DFT results

[r2SCAN] amorphous Fe70B17P13 (remark: a learned potential made the glass): mass density = 6.985 g/cc, average number of nearest neighbors per atom = 11.8, average bond length d_avg = 2.466 Å, E_form = -0.0819 eV per atom
[r2SCAN] amorphous Ni61Au22B17 (remark: a learned potential made the glass): mass density = 11.61 g/cc, average number of nearest neighbors per atom = 11.5, average bond length d_avg = 2.482 Å, E_form = 0.0202 eV per atom
[a learned potential] amorphous Ge18Si15S67: mass density = 2.003 g/cc, atomic number density ρ0 = 31.12 atoms/nm³, average number of nearest neighbors per atom = 2.669
[r²SCAN+rVV10] amorphous B50Si39Al11 oxynitride with 34% N (remark: a learned potential made the glass): mass density = 2.318 g/cc, modulus of elasticity in tension = 92.5 GPa, avg. CN of cations = 3.49, average bond length d_avg = 1.574 Å, E_form = -2.09 eV per atom
[r²SCAN+rVV10] arsenic-tellurium-selenium glass (20 at.% As, 39 at.% Te and 41 at.% Se) (remark: a learned potential made the glass): mass density = 5.026 g/cc, modulus of elasticity in tension = 17.2 GPa, average number of nearest neighbors per atom = 2.31, average bond length d_avg = 2.579 Å, E_form = 0.0481 eV per atom
[r²SCAN+rVV10] Hf-Bi-Zr-Ta-O glass (cation ratio Hf:Bi:Zr:Ta = 51:27:15:7) (remark: a learned potential made the glass): mass density = 8.680 g/cc, modulus of elasticity in tension = 109 GPa, avg. CN of cations = 6.22, average bond length d_avg = 2.160 Å, E_form = -3.10 eV per atom
[r2SCAN] iron-cobalt-boron glass (55 at.% Fe, 34 at.% Co and 11 at.% B) (remark: a learned potential made the glass): mass density = 7.872 g/cc, average number of nearest neighbors per atom = 12.4, average bond length d_avg = 2.502 Å, E_form = 0.0421 eV per atom
[r²SCAN+rVV10] Ga-Ta-Hf-O glass (cation ratio Ga:Ta:Hf = 39:33:28) (remark: a learned potential made the glass): mass density = 7.283 g/cc, modulus of elasticity in tension = 109 GPa, avg. CN of cations = 5.46, average bond length d_avg = 1.987 Å, E_form = -2.87 eV per atom